Simulation summary

TlTiF$_5$ (space group Pnma) / G0W0 with the Bethe-Salpeter equation (from r2SCAN) (remark: estimated for the indirect exciton, with the direct one at 5.51 eV) / theoretical G0W0+BSE optical gap: 5.25 eV
alpha-silver vanadium trioxide (space group C2/c) / G0W0 with the Bethe-Salpeter equation (from r2SCAN) / theoretical G0W0+BSE optical gap: 2.75 eV / lowest direct exciton energy (G0W0+BSE): 2.76 eV / theoretical exciton binding energy included in the optical gap: 0.52 eV